Simulation summary

Calculations on a C–K defect pair (C_Si–Kᵢ) in alpha-quartz silicon(IV) oxide (space group P3₂21, #154) (ground-state configuration in each charge state) with HSE06 (remark: not checked against measurements) yield a V_rel (q = 0) of 27.6 Å3.

Calculations on the reaction MoCp2Cl2* → Mo(cyclo[CCHCHCHCH])CpCl2* + H* on Mo(110) precovered with 11.4 Si per nm² (1.75 nm² surface supercell) with harmonic transition-state theory on r²SCAN+rVV10//rev-vdW-DF2 (remark: the same calculation in rev-vdW-DF2 missed its lab check on clean surfaces' barriers; the surface itself rearranges; may be too fast, as any rise to the separated fragments isn't counted) yield a log10 of the forward rate coefficient in s⁻¹ at 200 °C of 1.5, a log10 of the forward rate coefficient in s⁻¹ at 300 °C of 3.5, a log10 of the forward rate coefficient in s⁻¹ at 400 °C of 4.9 and a log10 of the reactive uptake coefficient per gas-surface collision at T = 300 °C of -2.0.

With r²SCAN, we obtain for Ru at the Ir(111)/3C-SiC(111) coincidence interface with Si-terminated SiC (energetically preferred site, 0.77 nm² of interface per solute atom, 4:3 surface cells matched at 30°, mismatch strain of 1.9% and 1.9% taken up by SiC) (remark: an idealized interface, with no sites tried inside the SiC) a d_min(Ru-Ir) at the Ru solute of 2.68 Å, a q_Bader of the Ru solute of 0.40 e, a Hirshfeld magnetic moment on the Ru solute atom of 0.00 μ_B and a V_Vor(Ru solute) of 14.0 Å3.

With PBEsol on HSE06 geometries, we obtain for a N–S defect pair (NO–SO) in wurtzite zinc monoxide (charge +2, spin 1/2, about C1 symmetry, nucleus: Zn with 2 O at 1.85 to 1.86 Å, 1 N at 2.07 Å and 1 S at 2.38 Å, 2.07 Å from the atom with the most spin) (remark: the isotropic part lacks core polarization) a ⁶⁷Zn isotropic hyperfine interaction A_iso of 4.05 MHz and a Zn-67 anisotropic HFCC A_dip (A∥ = A_iso + 2A_dip) of 5.45 MHz.

With G0W0@ωB97X-D3(BJ)//ωB97X-D3(BJ), we obtain for gaseous AlH(SMe) (name: hydrido(methanethiolato)aluminium) (remark: not checked against measurements) an IE of occupied level 1, numbered from the top with degenerate levels merged of 8.0 eV, an IE of occupied level 2, numbered from the top with degenerate levels merged of 9.5 eV, an IE of occupied level 3, numbered from the top with degenerate levels merged of 10.4 eV, an IE of occupied level 4, numbered from the top with degenerate levels merged of 10.9 eV, an IE of occupied level 5, numbered from the top with degenerate levels merged of 12.1 eV and an IE of occupied level 6, numbered from the top with degenerate levels merged of 12.4 eV.

With ωB97M-V/SMD//B3LYP-D4 with no outer waters, we obtain for aqueous [B(H3SiO4)2(OH)] (trigonal planar, singlet, ligand bound by 2 O, protonated at O ×6; ligand, in any protonation state: silicate) an ε_HOMO of -11.553 eV, a lowest unoccupied MO energy (orbital may be spatially diffuse) of 0.445 eV, a continuum solvation free energy ΔG_solv of -113.3 kJ mol⁻¹ and a dipole magnitude of 5.63 D.

Calculations on a single Ni adatom at an A step (with a square microfacet) of Re(0001) with transition-state theory on RPBE with r²SCAN+rVV10's prefactor (remark: the same calculation in r2SCAN+rVV10 missed its lab check on barriers) yield an interlayer mass-transport rate per path, hopping mechanism, downward, at 25 °C of 2600 s⁻¹, an interlayer mass-transport rate per path, hopping mechanism, downward, at 100 °C of 180000 s⁻¹, an interlayer mass-transport rate per path, hopping mechanism, downward, at 250 °C of 2.3e+07 s⁻¹ and an interlayer mass-transport rate per path, hopping mechanism, downward, at 400 °C of 3.3e+08 s⁻¹.

With r²SCAN on r²SCAN+rVV10 geometries, we obtain for the 2H polytype of MoTe₂ (P63/mmc) with vanadium replacing 12.5% of the molybdenum (1.6×10²¹ dopant atoms per cm³) (neutral dopants periodically arranged in the layered bulk, cell fixed to the undoped r2SCAN+rVV10 one, spin-orbit interaction omitted) (remark: not checked against measurements) a height of the K conduction valley above the conduction band minimum, undoped host of 0.139 eV, a Δ energy of the K conduction valley above the CBM, doped vs. undoped of -0.015 eV, a depth of the K hole valley below the top of the valence band in the undoped host of 0.071 eV and a shift on doping of the K hole-valley depth below the valence band maximum of -0.041 eV.